According to rev-vdW-DF2//r2SCAN+rVV10, the etch step *In + *OH + HCl(g) → *In-Cl + H2O(g) (HCl turning OH into H2O, with its Cl going to In; once the site has reacted with 1 HCl) on bare amorphous InGaZnO4 (1.16 nm² cell) (remark: not checked against measurements; one patch of a glass that a learned potential made; other bonds change too; the reference surface relaxed to a lower form) has an E_TS − E_products(ads) of 1.10 eV and a maximum energy climb along the path through desorption, from any state to a later one of 1.14 eV. At the HSE06 ΔSCF on r2SCAN+rVV10 geometries level, a Cl atom (in AlCl2; bonded to Al; accepting an H bond from O) of reacted AlCl3 (split into AlCl2 (on O) and Cl (on Si)) on dried amorphous SiO2, with strained, exposed Si and 1.4 free OH per nm² (coverage 0.69 per nm²) (remark: its lab check passed, but had no case like this; one small patch, and a learned potential made the glass; the surface is metastable, as it has a lower form; other products may be lower) shows a Cl 2p3/2 core-level binding energy (CLBE, from the surface's pre-adsorption vacuum level, aligned to one measured peak) of 205.12 eV.